Calculated properties

amorphous Ga2O3 (a-Ga2O3), O atom (bonded to 3 Ga at 1.84 to 1.87 Å), defect-free quenched configuration #4
functional: HSE06 on r2SCAN geometries
remark: such values missed their lab check; a learned potential made the glass
¹⁷O QCC (C_Q): 6.01 MHz

Si (Fd-3m), interstitial Fe at the extrinsic stacking fault on (111), q = 0
functional: PBEsol on rescaled r2SCAN geometries (VASP)
remark: not checked against measurements
minimum segregation energy over sites in or beside the fault (negative for attraction): -0.224 eV

the reaction CHNH* → CH* + NH* on Si-terminated TaSi2(10-12)
functional: harmonic transition-state theory on RPBE//rev-vdW-DF2
base-10 logarithm of the forward reaction rate constant in s⁻¹ at 200 °C: 7.9
base-10 logarithm of the forward reaction rate constant in s⁻¹ at 300 °C: 8.8
base-10 logarithm of the forward reaction rate constant in s⁻¹ at 400 °C: 9.5

W native oxide, modeled as a-WO3 with 4.1 OH/nm², reaction O-H* + Hf(NMe2)4 → O-Hf(NMe2)3* + HNMe2 (Hf(NMe2)4 = tetrakis(dimethylamido)hafnium) at a full inhibitor layer of trimethoxy(propyl)silane (bound by Si(nPr)(OMe)3 + H* → SiC5H13O2* + CH4O; 2.0 per nm²), lateral cell area 1.46 nm², under 10 Pa of gas
functional: transition-state theory on rev-vdW-DF2//r2SCAN+rVV10
remark: not checked against measurements; from a constrained structure, not a true saddle; one patch of a glass that a learned potential made; with estimated vibrations
log10 of the fraction of impinging molecules that react at 250 °C: -18.2

Al(CH3CH(CH3)O)Cl* → AlCl* + CH3CH(CH3)O* on the Al-terminated Al3Ti(110) surface
functional: rev-vdW-DF2
remark: this method missed its lab check; the saddle has no imaginary mode on a rigid slab
reaction barrier measured from the adsorbed reactant: 0.72 eV

amorphous In-Ga-Zn-O (In:Ga:Zn = 2:2:1), Ga atom (bonded to 6 O; 3.76 Å from the defect) at interstitial H (charge -1; as H on metal; nearest metals Zn at 1.9 Å, In at 1.9 Å, In at 2.1 Å, In at 3.2 Å and In at 3.3 Å)
functional: DFT (r2SCAN)
remark: not checked against measurements; a learned potential made the glass; usually not the lowest form at this charge; without the cell's charged background, about 0.2 eV higher per unit of positive charge; with the core hole its sign may differ
Ga 1s XPS binding energy shift (initial-state approximation) referenced to the mean of all Ga sites in the defect-free film: -0.53 eV
initial-state ΔBE(Ga 1s) vs. the same atom without the defect: -0.20 eV

the gas-phase abstraction Si2H6 + Br → SiH3SiH2 + HBr
functional: PW6B95-D3(BJ)//ωB97X-D3(BJ)
molar reaction enthalpy Δ_rH at T = 298 K: 6.7 kJ/mol

bare NiSi(010), in the setting Pnma, whose b is the shortest axis, C atom (bonded to 3 H and C; one of 2 alike) of intact adsorbed HNEt2, coverage 0.89 per nm²
functional: PBEsol ΔSCF on r2SCAN+rVV10 geometries
remark: its lab check passed, but had no case like this; the thin slab distorts; the surface is metastable, as it has a lower form; the hole is probably overscreened in this small cell
C 1s XPS peak position on a Fermi-referenced binding-energy scale calibrated with one measured line: 285.36 eV

MoO(NH3) on Mo/N-terminated β-Mo2N(001)
functional: rev-vdW-DF2
shortest adsorbate-surface Mo-Mo bond length: 2.32 Å
shortest O-Mo distance (adsorbate O, surface Mo): 1.99 Å
adsorbate Mo–N bond length: 2.24 Å
largest N-H bond length inside the adsorbate: 1.03 Å
adsorbate Mo–O bond length: 1.86 Å

La-for-W substitution in a freestanding 2H-phase WSe2 monolayer
functional: r2SCAN+rVV10 + SOC
remark: such values missed their lab check
acceptor level (0/-) above E_v: 0.58 eV
acceptor level (0/-) below E_c: 0.83 eV
(0/-1) charge transition level relative to the vacuum level: -4.51 eV
double acceptor level (-/2-) above E_v: 1.41 eV
double acceptor level (-/2-) below E_c: 0.00 eV
(-1/-2) charge transition level relative to the vacuum level: -3.68 eV

the reaction CH3C(C)NCHC* → CH2C(C)NCHC* + H* on Ni(111)
functional: harmonic transition-state theory on r2SCAN+rVV10//rev-vdW-DF2
remark: the same calculation in rev-vdW-DF2 missed its lab check on barriers
base-10 logarithm of the forward reaction rate constant in s⁻¹ at 200 °C: -1.2
base-10 logarithm of the forward reaction rate constant in s⁻¹ at 300 °C: 1.1
base-10 logarithm of the forward reaction rate constant in s⁻¹ at 400 °C: 2.7
300 °C reverse rate constant per site at unit coverages, log10(k/s⁻¹): 5.9

gas-phase reaction Co(C2Me2)(CO)2(NO) → Co(C2Me2)(CO)(NO) + CO, C2Me2: 2-butyne
functional: a collision-limit estimate on ωB97M-V//PBE0-D3(BJ)
remark: not checked against measurements; the functionals disagree widely; spin-contaminated; at the collision or kT/h limit
log10 of an upper bound on the high-pressure rate constant in s⁻¹ at 400 °C: 13.1

gaseous Ni(OAc)2, name: bis(acetato)nickel
functional: ωB97M-V//ωB97X-D3(BJ)
remark: not checked against measurements; a ground state's spin is unsure
ionisation energy (vertical): 10.15 eV
adiabatic ionization potential: 9.06 eV
EA (vertical): 0.74 eV
EA (adiabatic): 1.61 eV

reaction Rh(C2H4)2Cp(g) + 5/4 CH3CH2OH(g) → Rh(s) + 5/4 CH2CO(g) + 9/2 C2H4(g)
functional: rev-vdW-DF2
remark: this method missed its lab check, putting depositions too far uphill
reaction energy without zero-point or thermal corrections: 2.94 eV
Gibbs reaction energy at 200 °C, all gases at 1 bar each: -0.16 eV
Gibbs reaction energy at 300 °C, all gases at 1 bar each: -0.73 eV
Gibbs reaction energy at 400 °C, all gases at 1 bar each: -1.30 eV

clean cobalt (0001) surface, reaction H2 → H* + H*, surface cell area 0.84 nm²
functional: r2SCAN+rVV10
net Bader charge of the reacting Co atom at the TS: -0.07 e

second transition state in the aqueous cleavage of the Si-O bond of Si(NH2)3-OSiH3 (a cluster model of silicon oxynitride) by HF2⁻, 3 further explicit waters, etchant at 1 mol/L, associative path; at this point: 2 H transfers
functional: B3LYP-D4/C-PCM
distance between the central Si and the leaving O: 1.762 Å
magnitude of the imaginary frequency ν‡: 942 1/cm